Computed values

O vacancy near the interface of SiO2 on Si3N4 (model 2), at a depth of 2.2 Å in amorphous SiO2 from interface 1, 2-fold coordinated by Si / HSE06 (remark: one site in one model; shallow levels aren't counted) / stable charge with the Fermi level at the VBM of amorphous Si3N4: 2 e / stable charge with the Fermi level at the CBM of amorphous Si3N4: -1 e
O vacancy near the interface of orthorhombic HfO2(100) on amorphous SiO2, at a depth of 4.4 Å in amorphous SiO2 from interface 1, 2-fold coordinated by Si / TASK (remark: one site in one model; shallow levels aren't counted) / stable charge with the Fermi level at the VBM of orthorhombic HfO2: 2 e / stable charge with the Fermi level at the CBM of orthorhombic HfO2: 0.00 e
H–O bond scission of OH* to H* + O* over the Si/Ti termination of Ti5Si3(0001) / harmonic transition-state theory on rev-vdW-DF2 (remark: this method missed its lab check on barriers; the program warned about an electronic state; an adsorbed atom has sunk below the surface) / log10 of the backward rate constant in s⁻¹ (300 °C, per site at unit coverages): -12.5
ordered In0.25Al0.75P (P-43m, no. 215), Sn_P, atomically ordered alloy / DD-RSH-CAM (remark: this method missed its lab check) / lowest stable charge: -1 e
a-HfO2 (6.7 OH/nm²), C atom (in C8H24N4Ta; bonded to 3 H and N; one of 8 alike) of the adsorbed product of the step O-H* + Ta(NMe2)5 → O-Ta(NMe2)4* + HNMe2, θ = 0.84 nm⁻² / PBEsol ΔSCF on r²SCAN+rVV10 geometries (remark: not checked against measurements; one small patch, and a learned potential made the glass; the product may have lower forms) / core-level C 1s binding-energy shift (relative to C bonded to 3 H and N in gaseous Ta(NMe2)5): -0.29 eV
amorphous InGaZnO4 cooled from the melt at 3 K/ps, metal with a share of the trapped electrons at interstitial H (charge -1; with two electrons trapped on metals) / HSE06 on r²SCAN geometries (remark: such values missed their lab check; a learned potential made the glass; some sites may ionize in a larger cell; most sites include a lasting rearrangement of the glass; most sites are probably less stable than at charge +1) / size of the quadrupole coupling C_Q of ⁶⁷Zn (mean over 6 sites where that is Zn): 24.6 MHz / size of the quadrupole coupling C_Q of ⁶⁷Zn (lowest of 6 sites where that is Zn): 8.5 MHz / size of the quadrupole coupling C_Q of ⁶⁷Zn (highest of 6 sites where that is Zn): 48.2 MHz / scatter (1σ) of the size of the quadrupole coupling C_Q of ⁶⁷Zn (over 6 sites where that is Zn): 13.1 MHz / size of the quadrupole coupling C_Q of ⁷¹Ga (mean over 11 sites where that is Ga): 21.2 MHz / size of the quadrupole coupling C_Q of ⁷¹Ga (lowest of 11 sites where that is Ga): 7.9 MHz
AlN, (Ca_Al–V_Al) defect complex, total spin moment of 1 μB in the +1 charge state and 0 μB in the 0 charge state / DD-r²SCAN (remark: the same atoms are lower as another defect; such values missed their lab check) / vertical emission energy if radiative (electron capture at charge +1): 3.82 eV / vertical photoionization energy (electron release from charge 0): 5.49 eV / vertical emission energy if radiative (hole capture at charge 0): 1.15 eV / vertical photoionization energy (hole release from charge +1): 2.83 eV
magnesium adatom on iron (100) / transition-state theory on RPBE (remark: the same calculation in r2SCAN+rVV10 missed its lab check on barriers) / rate per path of hopping in the easiest direction (25 °C): 3.8e+08 s⁻¹ / rate per path of hopping in the easiest direction (100 °C): 2.4e+09 s⁻¹ / rate per path of hopping in the easiest direction (250 °C): 1.9e+10 s⁻¹ / rate per path of hopping in the easiest direction (400 °C): 6.1e+10 s⁻¹
Si impurity replacing Hf at the 180° DW on (010) in the polar o-phase (Pca2_1) of Hf0.5Zr0.5O2, in-register polar layers, tetragonal pattern unchanged, c-axis alternating cation layers, biaxial strain -1% normal to the polar axis, defect charge 0, non-polar parent-cell position (0, 0, 0), 1 defect/53 Å² of wall, oxygen not leaving its cation tetrahedron as the wall moves / r²SCAN+rVV10 (remark: not checked against measurements) / barrier for the same area of wall without the defect: 0.097 eV
OsSi (Pm-3m), free-standing 1.25 nm thick (110) film, 6 atomic layers / PBEsol + non-self-consistent spin-orbit coupling on rescaled r²SCAN geometries / density of states at the Fermi level: 0.379 states/(eV atom)
dissociation of adsorbed RuCl2(CO)3 into adsorbed RuCl2(CO)2 and CO on Al-terminated RuAl(100) with 13.0 preadsorbed H atoms per nm², in-plane cell area 1.07 nm² / rev-vdW-DF2 (remark: the barrier may be too high, as the path starts above the reactants' lowest state; the layer rearranges into a higher form than its reference, and a lower one may exist) / Ru-C distance in the transition state (breaking bond): 3.06 Å / magnitude of the transition state's imaginary frequency (rigid slab): 99 cm-1 / net Bader charge on the adsorbate in the transition state: -2.44 e / zero-point correction to the forward barrier: -0.05 eV
a-SiO2 surface at a coverage of 4.1 F nm⁻², etch step (*O)3SiF + HCl(g) → (*O)2SiClF + *OH (HCl breaking the Si-O back bond), at the silicon atom that originally has one 1.56 Å Si-F bond and 1.61, 1.62 and 1.64 Å Si-O bonds, losing the 1.64 Å bond, 1.45 nm² per cell / r²SCAN+rVV10 (remark: not checked against measurements; one patch of a glass that a learned potential made; one site of one small amorphous model; the surface is metastable, as it has a lower form) / adsorption energy before reaction (negative if bound): -0.28 eV / reaction energy (from the separated reactants to the product): -0.67 eV / reaction energy (from the separated reactants to the product, at the best site found): -0.75 eV
aqueous conversion of [Fe(C2H3O2)2(H2O)4] (octahedral, quintet, ligand bound by 2 carboxyl O) to [Fe(C2H3O2)2(H2O)2] (octahedral, quintet, ligand bound by 4 carboxyl O), balanced by liquid water; ligand, in any protonation state: acetate / PBE0-D3(BJ)/SMD//B3LYP-D4 with no outer waters (remark: not checked against measurements) / standard Gibbs energy change at 25 °C: -0.4 kJ/mol
gas-phase ligand-exchange TS for ReF6 + Al(C2H5)3 → Re(C2H5)F5 + Al(C2H5)2F, doublet reaction channel / ωB97X-D3(BJ) / Re-F distance (breaking bond): 1.92 Å / Re-F Mayer bond order (breaking bond): 0.70 / Al-C distance (breaking bond): 2.02 Å / Al-C Mayer bond order (breaking bond): 0.83 / Re-C distance (forming bond): 3.13 Å / Re-C Mayer bond order (forming bond): 0.25
zinc-blende ZnS (F-43m), Ta on Zn's site / DD-RSH-CAM (remark: spin-orbit coupling matters here, and is left out; less sure for a partly filled d or f shell) / transition level above valence band (+3/+2): 0.96 eV / transition level below conduction band (+3/+2): 3.13 eV / transition level above valence band (+2/+1): 1.57 eV / transition level below conduction band (+2/+1): 2.53 eV / transition level above valence band (+1/0): 3.39 eV / transition level below conduction band (+1/0): 0.71 eV
a-InGaZnO (In:Ga:Zn = 2:3:1), Ga atom (bonded to 4 O; 2.90 Å from the defect) at an O vacancy with one H 2.9 Å away (charge -1; as H on metal; the missing O was bonded to 1 In and 2 Ga; the metals nearest to the vacant site are Ga at 1.4 Å, Ga at 1.6 Å, In at 2.2 Å, Ga at 2.8 Å and Ga at 3.5 Å) / r2SCAN (remark: such values missed their lab check; a learned potential made the glass; metals trap two of the electrons, and in HSE06 such forms are almost never as stable as charge +1) / quadrupole coupling C_Q of ⁷¹Ga: -17.8 MHz / field-gradient asymmetry η: 0.77